DFT results

- H_Ni defect 0.2 Å beneath the Al/Ni-terminated (110) surface of NiAl, H sits at the side of the vacancy, whose formation is included: rev-vdW-DF2 (remark: this method missed its lab check on pure metals) substitution energy (H taken from gaseous ½ H2, Ni returned to ferromagnetic solid Ni) 0.66 eV, E_seg (vs. equivalent site 4.2 Å deep, negative when this site is preferred) -0.75 eV
- Ga in place of one Ir atom 3.5 Å below the Si-terminated IrSi(011) surface, axes b < a < c: rev-vdW-DF2 (remark: this method missed its lab check on pure metals; a whole plane shifted sideways, so it may depend on the slab's size) Ga-on-Ir defect formation energy E_f (chemical potentials: gas-phase GaH3 − 3/2 H2 for Ga, elemental solid for Ir) -0.46 eV